Crystal & Symmetry & Case & Theory & Result \\
\hline
CsPdTe$_2$ & C2/m & temperature: 300 & Boltzmann equation in PET-MAD, on a structure that the potential relaxed and DFT didn't & mean LTC at 300 K (phonon Boltzmann equation, machine-learned force field) 0.27 W m⁻¹ K⁻¹; maximum directional lattice thermal conductivity κ$_{lat}$ at T = 300 K (BTE with MLIP force constants) 0.37 W m⁻¹ K⁻¹; lattice thermal conductivity along the least conductive direction at 300 K (BTE, machine-learned potential) 0.16 W m⁻¹ K⁻¹; κ$_L$ anisotropy (max/min) at 300 K from the phonon BTE with an ML potential 2.31; MLIP-BTE average κ$_{lat}$ at 300 K with no isotope scattering 0.27 W m⁻¹ K⁻¹; avg. phonon linewidth/frequency (300 K, BTE, ML potential) 6.9 % \\
SrSn$_3$S$_4$ & R3m & - & HSE06 hybrid DFT & theoretical direct gap E$_g$^dir 1.28 eV \\